{"formula": "Ba2SnF8 (barium tin fluoride)", "sg": "C2/m, No. 12", "xc": "DFT (r2SCAN)", "highest polar LO phonon frequency [cm^-1]": 635}
{"formula": "Ca2MnAs2 (calcium manganese arsenide)", "sg": "Cmc2_1, No. 36", "xc": "r²SCAN and PBEsol+U", "highest polar LO phonon frequency [cm^-1]": 264}
{"formula": "CaPtO3 (calcium platinum oxide)", "sg": "Cmcm, No. 63", "xc": "DFT (r2SCAN)", "highest polar LO phonon frequency [cm^-1]": 694}
{"formula": "CaS3O10", "sg": "P2_1/c, No. 14", "xc": "DFT (r2SCAN)", "highest polar LO phonon frequency [cm^-1]": 1429}
{"formula": "brownmillerite In2Sr2O5", "sg": "Ima2, No. 46", "xc": "DFT (r2SCAN)", "highest polar LO phonon frequency [cm^-1]": 658}
{"formula": "Ag2Sc2HfS6 (silver scandium hafnium sulfide)", "sg": "P-31m, No. 162", "xc": "DFT (r2SCAN)", "highest polar LO phonon frequency [cm^-1]": 365}
{"formula": "BaLa4Cu5O12 (barium lanthanum copper oxide)", "sg": "P4/m, No. 83", "xc": "r²SCAN and HSE06", "highest polar LO phonon frequency [cm^-1]": 668}
{"formula": "MnSb3(PO4)6", "sg": "P1", "xc": "r²SCAN+U and HSE06", "highest polar LO phonon frequency [cm^-1]": 1282}
{"formula": "vacancy-ordered double perovskite cesium hexachlorotungstate(IV)", "xc": "r²SCAN+U+rVV10 and HSE06", "highest polar LO phonon frequency [cm^-1]": 321}
{"formula": "InAlO3 (indium aluminum oxide)", "sg": "P6_3/mmc, No. 194", "xc": "DFT (r2SCAN)", "highest polar LO phonon frequency [cm^-1]": 780}
{"formula": "calciborite (CaB2O4)", "sg": "Pccn", "xc": "DFT (r2SCAN)", "highest polar LO phonon frequency [cm^-1]": 1454}
{"formula": "zinc-blende MnSe", "sg": "F-43m", "xc": "r²SCAN and HSE06", "highest polar LO phonon frequency [cm^-1]": 259}
{"formula": "Cu6TaNbS8", "sg": "P-4m2", "xc": "DFT (r2SCAN)", "highest polar LO phonon frequency [cm^-1]": 440}
{"formula": "holmium oxysulfide (Ho2O2S)", "sg": "P-3m1, No. 164", "xc": "DFT (r2SCAN)", "highest polar LO phonon frequency [cm^-1]": 563}
{"formula": "Bi3InTe6", "sg": "R3m", "xc": "r²SCAN and r²SCAN+rVV10", "highest polar LO phonon frequency [cm^-1]": 155}
{"formula": "γ-stannous fluoride", "xc": "DFT (r2SCAN)", "highest polar LO phonon frequency [cm^-1]": 507}
{"formula": "Sr2Bi2O5 (strontium bismuth oxide)", "sg": "P2_1/c, No. 14", "xc": "DFT (r2SCAN)", "highest polar LO phonon frequency [cm^-1]": 640}
{"formula": "Rb3PtH5 (rubidium platinum hydride)", "sg": "P4/mbm, No. 127", "xc": "DFT (r2SCAN)", "highest polar LO phonon frequency [cm^-1]": 1746}
{"formula": "RbZn4B3O9", "sg": "P2/c, No. 13", "xc": "DFT (r2SCAN)", "highest polar LO phonon frequency [cm^-1]": 1450}
{"formula": "CaV4O9", "sg": "P4/n", "xc": "PBEsol+U", "highest polar LO phonon frequency [cm^-1]": 1059}
{"formula": "Cs3Zr2I9 (cesium zirconium iodide)", "sg": "P6_3/mmc, No. 194", "xc": "r²SCAN and r²SCAN+rVV10", "highest polar LO phonon frequency [cm^-1]": 197}
{"formula": "tetragonal cesium azide", "sg": "I4/mcm, No. 140", "xc": "DFT (r2SCAN)", "highest polar LO phonon frequency [cm^-1]": 2143}
{"formula": "AgCrTiS4 (silver chromium titanium sulfide)", "sg": "Cm, No. 8", "xc": "r²SCAN and PBEsol+U", "highest polar LO phonon frequency [cm^-1]": 385}
{"formula": "aluminum vanadate (AlVO4)", "sg": "Cmcm, No. 63", "xc": "DFT (r2SCAN)", "highest polar LO phonon frequency [cm^-1]": 1060}